Simulation summary

## (11-20)-oriented Pb2SnSTe2 surface (P-3m1), 6.6-Å-thick slab
LDA results
work function: 4.5 eV

## (11-20)-oriented Be6NiZn surface (R-3m), 5.5-Å-thick slab
SG4 results
work function: 5.0 eV

## (11-20)-oriented Au2Sb surface (P6_3/mmc), 10.4-Å-thick slab
PBEsol results
work function: 4.8 eV

## (110)-oriented Ti3WRu2 surface (P4/mmm), 4.3-Å-thick slab
MS0 results
work function: 4.1 eV